Calculated properties

amorphous SiO2 film surface with an areal OH density of 4.1/nm², bis(ethylcyclopentadienyl)ruthenium adsorbed on a full inhibitor layer of butyltrihydroxysilane (bound by Si(nBu)(OH)3 + H* → SiC4H11O2* + H2O; 2.8 per nm²), less one molecule per cell,, supercell area of 1.45 nm² by transition-state theory on HSE06-D3(BJ)//r2SCAN+rVV10 (remark: not checked against measurements; one patch of a glass that a learned potential made; the slab has a lower form; with estimated vibrations) → Arrhenius activation energy for molecular desorption (250 °C) 0.99 eV, log10 of the rate coefficient for molecular desorption in s⁻¹ at 150 °C 6.4, log10 of the rate coefficient for molecular desorption in s⁻¹ at 250 °C 8.7, log10 of the rate coefficient for molecular desorption in s⁻¹ at 350 °C 10.2